Simulation summary

| compound | symmetry | system | theory | remark | formation energy [eV] |
|---|---|---|---|---|---|
| trigonal Sc₂Se | P-3m1, trigonal | neutral point defect V(Se), in the selenium-rich limit, using a cell of 27 atoms | PBEsol | - | 4.02 |
| WPt14Pd | P4/mmm | neutral Pt vacancy (site 5 of 5), 32-atom cell, from the pure elements | r2SCAN | - | 1.07 |
| rhombohedral Ti₂WTa₂C₅ | R-3m, rhombohedral | neutral point defect V(Ti), 40-atom supercell, elemental reference states | PBEsol | - | 6.15 |
| La9In3C2 | P-3m1 | neutral In vacancy (site 2 of 2), 28-atom cell, from the pure elements | PBEsol | - | 2.64 |
| tetragonal Fr₂CuF₅ | P4/mmm, tetragonal | neutral point defect V(Fr), 32-atom supercell, elemental reference states | r²SCAN+D4 | doubtful: it includes the strain energy of another functional's geometry | 6.34 |
| rhombohedral Mg₄Ag₃Ge | R-3m, rhombohedral | neutral point defect V(Ge), 32-atom supercell, elemental reference states | PET-OMAD-S (machine-learned potential) | - | 0.55 |
| monoclinic Ti₄GaGe₇ | C2, monoclinic | neutral point defect Ga(Ge) (site 5 of 5), 48-atom supercell, elemental reference states | AM05 | doubtful: it includes the strain energy of another functional's geometry | 0.03 |
| triclinic Sr₈In₂P | P-1, triclinic | neutral point defect V(Sr) (6-fold site), 33-atom supercell, elemental reference states | HSE06 | doubtful: it includes the strain energy of another functional's geometry | 1.65 |
| trigonal Ba₃Ti₂InO₉ | P-3m1, trigonal | neutral point defect V(Ti), 30-atom supercell, elemental reference states | PBEsol | - | 15.19 |
| tetragonal Ba₅Ge₂Bi | I4/mcm, tetragonal | neutral point defect V(Ge), 32-atom supercell, elemental reference states | r²SCAN+SOC | doubtful: it includes the strain energy of another functional's geometry | 2.20 |
| monoclinic SrAlVO₅ | C2/c, monoclinic | neutral point defect v(Sr), 32-atom supercell, elemental reference states | r2SCAN | - | 9.52 |
| RhPtNi2Ge2 | P4mm | neutral Rh vacancy, 24-atom cell, from the pure elements | SCAN+rVV10 | doubtful: it includes the strain energy of another functional's geometry | 1.02 |
| ScSi2TaO8 | I-4 | neutral Si vacancy (site 1 of 2), 48-atom cell, from the pure elements | PBEsol | - | 14.03 |
| trigonal In₂BAs₃ | P3m1, trigonal | neutral point defect V(B) (site 2 of 2), 48-atom supercell, elemental reference states | MS1 | doubtful: it includes the strain energy of another functional's geometry | -0.66 |
| trigonal Ti₃FeS₆ | P-31c, trigonal | neutral point defect V(Fe), 40-atom supercell, elemental reference states | PBEsol | - | 0.89 |
| orthorhombic WTiMo₂S₈ | Pmm2, orthorhombic | neutral point defect Moᵢ, 24-atom supercell, elemental reference states | vdW-DF-cx | doubtful: it includes the strain energy of another functional's geometry | 0.03 |
| trigonal Na₂LiCoH₆ | P-3m1, trigonal | neutral point defect Oᵢ, 60-atom supercell, elemental reference states | HSE06 | - | -2.63 |
| Pt3Pd2Zn4 | P-3m1 | neutral Pd vacancy, 36-atom cell, from the pure elements | SevenNet-0 (machine-learned potential) | - | 1.10 |
| Na2PdO3 | C2/m | neutral Li interstitial, 36-atom cell, from the pure elements | r²SCAN+D3(BJ)-ATM | - | -0.49 |
| monoclinic In₃P₂As | Pm, monoclinic | neutral point defect In(As) (site 2 of 2), 24-atom supercell, elemental reference states | WC | doubtful: it includes the strain energy of another functional's geometry | 2.04 |
| orthorhombic Au₁₃Cu₃ | Amm2, orthorhombic | neutral point defect V(Au) (site 6 of 7), in the copper-rich limit, using a cell of 32 atoms | MACE-MPA-0 (machine-learned potential) | - | 0.57 |
| orthorhombic Y₃Ir₂Pd | Cmmm, orthorhombic | neutral point defect Pd(Ir), 24-atom supercell, elemental reference states | optB88-vdW | doubtful: it includes the strain energy of another functional's geometry | -0.06 |
| rhombohedral LiGaMn₂O₆ | R3, rhombohedral | neutral point defect V(Li), 40-atom supercell, elemental reference states | HSE06 | doubtful: it includes the strain energy of another functional's geometry | 6.14 |
| Zr₃Se₄Te₂ | - | neutral point defect V(Se) (site 2 of 2) in a sheet, 27-atom supercell, elemental reference states | PBEsol | - | 2.82 |